DFT results

Formula  Space group  Theory  Result
Mg14CoNi  Amm2  DFT-r2SCAN  μ_0M_s 0.056 T; spin polarization at the Fermi level 1 %
Sc6FeAs2  P-62m  DFT-r2SCAN  μ_0M_s 0.037 T; spin polarization at the Fermi level 38 %
Pu7AsCl12  R-3  r²SCAN+U  μ_0M_s 0.72 T; spin polarization at the Fermi level 100 %
K2SrPuF8  I-4m2  r²SCAN+U  μ_0M_s 0.24 T
NpPuO5  C2/c  DFT-r2SCAN  μ_0M_s 0.52 T
Fe2NiAu  P4/mmm  DFT-r2SCAN  μ_0M_s 1.52 T; spin polarization at the Fermi level -44 %
LiPbNpCl6  P-31c  r²SCAN+U  μ_0M_s 0.18 T
Fe3Te4  R-3  DFT-r2SCAN  μ_0M_s 0.51 T; spin polarization at the Fermi level 43 %
Sc3Zn3In2  Cmcm  DFT-r2SCAN  μ_0M_s 0.043 T; spin polarization at the Fermi level 21 %
Sc2TiAl  P4/mmm  DFT-r2SCAN  μ_0M_s 0.36 T; spin polarization at the Fermi level 15 %
MnV3(PO4)6  P1  r²SCAN+U  μ_0M_s 0.11 T
Ti3Ge  Pm-3n  DFT-r2SCAN  μ_0M_s 0.30 T; spin polarization at the Fermi level 44 %